monoclinic K2SnSe3 (space group P21/c) was studied in Pollmann-Büttner model on r2SCAN+rVV10, with the ions' screening, where its direct excitonic binding energy corrected for screening by lattice polarization equals 0.1306 eV and its direct-exciton radius r_exc including lattice polarization equals 8.7 Å.
Within Pollmann-Büttner model on r2SCAN+rVV10, with the ions' screening, 4H-lead iodide is found to have a direct excitonic binding energy corrected for screening by lattice polarization of 0.0586 eV and a direct-exciton radius r_exc including lattice polarization of 12.1 Å.
Within Pollmann-Büttner model on r2SCAN+rVV10, with the ions' screening, cubic RbTl3Br4 (space group Pm-3m) is found to have a direct excitonic binding energy corrected for screening by lattice polarization of 0.0669 eV and a direct-exciton radius r_exc including lattice polarization of 13.0 Å.
rock-salt BaSe (space group Fm-3m) was studied in Pollmann-Büttner model on r2SCAN+rVV10, with the ions' screening, where its direct excitonic binding energy corrected for screening by lattice polarization equals 0.0950 eV and its direct-exciton radius r_exc including lattice polarization equals 8.6 Å.